Computed values

delafossite LaCuO2 (R-3m), Er substituting for La, 1 in 13 by PBEsol -> substitution energy E_sub 0.33 eV
LaZnAl (C2/m, monoclinic) by PBEsol -> cell volume per atom 22.2 Å³/atom
Au4Si (I-42m, tetragonal) by r2SCAN -> cell parameter a 5.707 Å, cell length c 5.534 Å, D_calc 15.03 g cm⁻³, avg. NN distance r_NN 2.493 Å, closest atom–atom distance 2.493 Å
CoNiB2 (Amm2, orthorhombic) by SCAN (remark: doubtful: it includes the strain energy of another functional's geometry) -> ΔH_mix relative to CoB (Cmcm) and NiB (Cmcm) 8.701 meV atom⁻¹
Ag2SiSe3 (Cm, monoclinic) by PET-MAD-S 1.6 (machine-learned potential) -> cell volume per atom 24.5 Å³/atom
chalcopyrite zinc tin antimonide, Pb substituting for Zn, 1 in 10 by HSE06 -> highest spin moment of any atom 0.000 μB
sodium tetrathiotantalate (Na3TaS4) (I-42m, tetragonal) by HSE06 -> cell volume per atom 28.4 Å³/atom
Cd2SeTe (Pmn21), (010) surface, 8.9 Å film by BLYP -> E_vac − E_CBM 3.90 eV
Rb4PtAs2 (R-3m, rhombohedral), (11-20) slab, 11.6 Å film by r2SCAN -> vacuum work function 2.05 eV
Ba5Mg4Ga, slab model of the (110) surface, about 9 Å thick ({110} on the underlying cubic axes), with Ge for the outermost Ga by r2SCAN -> vacuum work function 2.53 eV
Rb2TiCl4Br2 (I4/mmm), (100) surface, 10.7 Å film by HSE06 -> E_vac − E_CBM 4.35 eV
PbMn2Br6, two-dimensional (2D) nanosheet by PBEsol -> computed widest band gap in the vicinity of the Fermi level 1.644 eV, computed E_gap (HOMO-LUMO) 1.644 eV